First-principles data

tetragonal Ti$_3$Se in I$\bar{4}$, #82, (100) facet, t$_{film}$ = 10.1 Å by PBEsol -> density of states within about 0.2 eV of the Fermi energy 1.149 states/eV per atom
hexagonal FeTaGe in P$\bar{6}$2m, #189, (10$\bar{1}$0) facet, t$_{film}$ = 16.1 Å by PBEsol -> density of states within about 0.2 eV of the Fermi energy 0.705 states/eV per atom, spin polarization near the Fermi level -12.34 %, maximum local spin moment 2.360 Bohr magnetons
Sr2PtZn in P21/m, (010) surface, 6.6 Å film by r²SCAN+SOC -> density of states within about 0.2 eV of the Fermi energy 0.459 states/eV per atom
orthorhombic Cr$_3$CN in Cmcm, #63, (110) facet, t$_{film}$ = 10.5 Å by r2SCAN -> density of states within about 0.2 eV of the Fermi energy 0.842 states/eV per atom
Hg$_2$La, slab model of the (11$\bar{2}$0) surface, ca. 8 Å thick, outermost mercury exchanged for copper by r2SCAN -> density of states within about 0.2 eV of the Fermi energy 0.922 states/eV per atom
orthorhombic IrGe in Pnma, #62, (100) facet, t$_{film}$ = 11.1 Å by SOGGA (remark: doubtful) -> density of states within about 0.2 eV of the Fermi energy 0.549 states/eV per atom
IrYCa, slab model of the (110) surface, ca. 7 Å thick, outermost calcium exchanged for magnesium by PBEsol -> density of states within about 0.2 eV of the Fermi energy 0.470 states/eV per atom
tetragonal NbSc$_2$Si$_2$ in P4/mbm, #127 by HSE06 -> density of states within about 0.2 eV of the Fermi energy 0.522 states/eV per atom
rhombohedral Ti$_4$C in R$\bar{3}$m, #166 by HSE06 -> density of states within about 0.2 eV of the Fermi energy 0.703 states/eV per atom
Y3AsS2 in Immm, (100) surface, 5.9 Å film by r2SCAN -> density of states within about 0.2 eV of the Fermi energy 0.339 states/eV per atom
Zr6Fe7 in R-3m, (10-11) surface, 12.7 Å film by r2SCAN -> density of states within about 0.2 eV of the Fermi energy 0.863 states/eV per atom, spin polarization near the Fermi level -14.67 %, maximum local spin moment 2.657 Bohr magnetons
CaMgY2 in P4/mmm, (110) surface, 10.6 Å film by PBEsol -> density of states within about 0.2 eV of the Fermi energy 1.559 states/eV per atom
tetragonal Mo$_2$MgSi$_2$ in P4/mbm, #127, (100) facet, t$_{film}$ = 6.6 Å by HSE06 -> density of states within about 0.2 eV of the Fermi energy 0.598 states/eV per atom
trigonal YSr$_2$S$_3$ in P$\bar{3}$m1, #164, (10$\bar{1}$0) facet, t$_{film}$ = 10.5 Å by HISS -> density of states within about 0.2 eV of the Fermi energy 0.307 states/eV per atom
trigonal Ni$_2$TiLaGe$_2$ in P$\bar{3}$m1, #164 by TASK -> density of states within about 0.2 eV of the Fermi energy 0.522 states/eV per atom
rhombohedral Bi$_2$Sn$_4$P in R$\bar{3}$m, #166, (10$\bar{1}$1) facet, t$_{film}$ = 7.4 Å by r²SCAN+rVV10 (remark: doubtful) -> density of states within about 0.2 eV of the Fermi energy 0.429 states/eV per atom
Cr$_2$B (dichromium boride), slab model of the (010) surface, ca. 7 Å thick, outermost chromium exchanged for iron by PBEsol -> density of states within about 0.2 eV of the Fermi energy 1.001 states/eV per atom, spin polarization near the Fermi level -9.23 %, maximum local spin moment 1.693 Bohr magnetons
orthorhombic LaSr$_2$F$_8$ in Immm, #71, (001) facet, t$_{film}$ = 18.2 Å by r²SCAN+SOC -> density of states within about 0.2 eV of the Fermi energy 0.662 states/eV per atom
BaZn2Al in R-3m, (11-20) surface, 8.8 Å film by r2SCAN -> density of states within about 0.2 eV of the Fermi energy 0.649 states/eV per atom
rhombohedral ZnNiBe$_6$ in R$\bar{3}$m, #166 by PBEsol -> density of states within about 0.2 eV of the Fermi energy 0.192 states/eV per atom
Zr2O, (010) film, about 8 Å thick, with Hf for the outermost Zr by PBEsol+SOC -> density of states within about 0.2 eV of the Fermi energy 1.007 states/eV per atom
tetragonal Pt$_2$TaMg in P4/mmm, #123, (110) facet, t$_{film}$ = 10.1 Å by HISS+SOC (remark: doubtful) -> density of states within about 0.2 eV of the Fermi energy 0.409 states/eV per atom
Fe2Al in P-3m1 by v2-sregTM -> density of states within about 0.2 eV of the Fermi energy 0.484 states/eV per atom, mean carrier speed at the Fermi energy 5.022 10⁵ m/s, spin polarization near the Fermi level -13.44 %, maximum local spin moment 2.214 Bohr magnetons
cubic FeCo in Pm$\bar{3}$m, #221, (110) facet, t$_{film}$ = 9.9 Å by PBEsol -> density of states within about 0.2 eV of the Fermi energy 0.674 states/eV per atom, spin polarization near the Fermi level -56.82 %, maximum local spin moment 2.834 Bohr magnetons, magnetocrystalline anisotropy energy (MAE, easy axis positive) 0.023 meV per atom, magnetocrystalline anisotropy energy per unit film area (positive for an easy axis) 0.333 mJ/m², element-resolved orbital moment for the most magnetic element 0.057 Bohr magnetons
AlB2-type TiB2 in P6/mmm by MS0 -> density of states within about 0.2 eV of the Fermi energy 0.137 states/eV per atom
Mg8Ag2In in Imm2, (010) surface, 14.2 Å film by v2-sregTM (remark: doubtful) -> density of states within about 0.2 eV of the Fermi energy 0.452 states/eV per atom
PtPdTe3S in P3m1, sheet, 2 layers by r²SCAN+rVV10 (remark: doubtful: the average over energy may be far from the value at the Fermi level itself, and can even change the other way) -> density of states within about 0.2 eV of the Fermi energy 0.433 states/eV per atom
Ti3Ni5 in P4/mmm, (110) surface, 10.8 Å film by r²SCAN+rVV10 -> density of states within about 0.2 eV of the Fermi energy 0.686 states/eV per atom
Zr5Se4 in I4/m, (110) surface, 21.9 Å film by PBEsol -> density of states within about 0.2 eV of the Fermi energy 0.570 states/eV per atom
hexagonal Ni$_5$Co in P$\bar{6}$m2, #187, (11$\bar{2}$0) facet, t$_{film}$ = 3.7 Å by HSE06 (remark: doubtful: the run may have ended in a false, metastable or unconverged electronic or spin state) -> density of states within about 0.2 eV of the Fermi energy 0.232 states/eV per atom, spin polarization near the Fermi level 12.06 %, maximum local spin moment 2.248 Bohr magnetons
Mg2Y in I41/amd, (001) surface, 13.8 Å film by r²SCAN+D3(BJ)-ATM+SOC -> density of states within about 0.2 eV of the Fermi energy 1.003 states/eV per atom
ZrCo4P2 in P42/mnm, (001) surface, 8.7 Å film by r2SCAN -> density of states within about 0.2 eV of the Fermi energy 0.628 states/eV per atom, spin polarization near the Fermi level -34.09 %, maximum local spin moment 1.611 Bohr magnetons